- ordered ZnSn₀.₅Si₀.₅As₂ (space group I-4): r2SCAN+rVV10 calculated band gap 1.03 eV